Ge2MoSi2W (Amm2), neutral Ge-on-Si antisite (next to 3 Ge, 3 Mo, 2 Si and 2 W), 36-atom cell, from the pure elements; r2SCAN meta-GGA; defect formation energy 0.58 eV
Mn3Re3Cd2Ge4 (manganese rhenium cadmium germanide) (Cmmm); MACE-MPA-0 (machine-learned potential); bulk modulus 115 GPa
NiAs-type CuSn (P63/mmc); r2SCAN meta-GGA; density of states within about 0.4 eV of the Fermi level 0.317 states/eV per atom
Cs2KRbTe6 (Cm); DFT-LDA (remark: doubtful: it includes the strain energy of another functional's geometry); energy of formation -0.70 eV per atom
intermetallic Ag3Cu2 (P4/nmm); GGA-PBEsol; bulk modulus 132 GPa
HgSTeZn (P-4m2), As atom occupying a Te lattice site (next to 4 Hg), 1 in 8; HSE06 hybrid DFT; calculated gap between filled and empty levels 0.000 eV; largest spin moment on one atom 0.245 μB
Sr2SnGe2 (strontium tin germanide) (P4/mbm), neutral native Sr interstitial, 30-atom cell; HSE06 hybrid DFT (remark: doubtful: the cell's symmetry or starting geometry may have kept it from a lower structure); density of states within about 0.4 eV of the Fermi level 0.317 states/eV per atom
intermetallic CaCu6Al6 (C2/m), neutral Al vacancy (site 3 of 3), 26-atom cell, from the pure elements; r2SCAN+D3(BJ)-ATM; defect formation energy 2.05 eV
Y2AuCuSi2 (yttrium gold copper silicide) (P-6m2), neutral Si vacancy (next to 3 Au), 24-atom cell; r2SCAN meta-GGA; mean outward shift of the defect site's first shell of neighbours -0.055 Å; largest shift of a host atom 0.055 Å
Cs3IrF6 (cesium iridium fluoride) (C2/m), neutral O at an interstitial site, 30-atom cell; r2SCAN meta-GGA (remark: doubtful: differences from other cells or methods may come from unequal k-meshes, smearings or other settings); largest spin moment on one atom 0.744 μB
bismuth sulfobromide (BiSBr) (P21/m), two-dimensional (2D) nanosheet, 1 layer; HSE06+D3; calculated band gap 2.38 eV [observed: bulk BiSBr (Pnma): optical gap = 1.96 eV (optical absorption)]
intermetallic Ni3Sn2 (10-11) surface (R-3m), 13.2 Å film; HSE06 hybrid DFT; calculated band gap 0.00 eV